First-principles data

compound, space group, system, functional, remark, result
tetragonal Ti₂Ni₂CuAl₅, No. 127, "(100) surface plane, 4.3 Å film", HSE, -, average DOS within approximately ±0.2 eV of the Fermi level 0.547 states/eV per atom
hexagonal Ta₂Ni₃Al, No. 194, "(101̄0) surface plane, 12.6 Å film", GGA-PBEsol, -, average DOS within approximately ±0.2 eV of the Fermi level 1.338 states/eV per atom
rhombohedral FeCo₃Ni₄, No. 160, -, GGA-PBEsol, -, average DOS within approximately ±0.2 eV of the Fermi level 1.181 states/eV per atom; spin polarization P close to the Fermi level -67.81 %; shear modulus (VRH average) 96.17 GPa; polycrystalline Young's modulus (Hill) 252.6 GPa; stiffness matrix element C11 394.6 GPa; stiffness matrix element C12 168.2 GPa
Nb3Si2, P4/mbm, "(100) surface, 10.1 Å film", GGA-PBEsol, -, average DOS within approximately ±0.2 eV of the Fermi level 0.705 states/eV per atom
orthorhombic Ta₂NbW₃, No. 65, "(010) surface plane, 6.8 Å film", HSE, -, average DOS within approximately ±0.2 eV of the Fermi level 0.770 states/eV per atom
orthorhombic Sc₃As₂, No. 62, "(010) surface plane, 7.7 Å film", r²SCAN, -, average DOS within approximately ±0.2 eV of the Fermi level 0.764 states/eV per atom
orthorhombic NbNiSi, No. 62, "(100) surface plane, 9.3 Å film", r²SCAN, -, average DOS within approximately ±0.2 eV of the Fermi level 0.660 states/eV per atom
orthorhombic In₅Al, No. 65, -, r2SCAN+SOC, doubtful, average DOS within approximately ±0.2 eV of the Fermi level 0.344 states/eV per atom